Simulation summary

Within GGA-PBEsol, a (110)-oriented monoclinic BaLa8Ir4 surface (space group C2/m, #12) (4.1-Å-thick slab) is found to have a D(E) averaged from about 0.2 eV below to about 0.2 eV above E_F of 0.904 states/eV per atom. A (10-10)-oriented slab of Y3Sb2Te (~11 Å slab cut parallel to {211} of the cubic parent structure, with Lu occupying the outermost Y sites) was studied in r²SCAN, where its WF equals 4.2 eV. Substitutional Hg on the Na site in cubic NaInGe (space group F-43m, #216) (1 out of 8) was studied in HSE, where its D(E) averaged from about 0.4 eV below to about 0.4 eV above E_F equals 0.123 states/eV per atom. A (11-20)-oriented slab of AgCu2 (film thickness ~8 Å, {211}-oriented with respect to the parent cubic axes) was studied in HISS, where its calculated band gap equals 0.0 eV.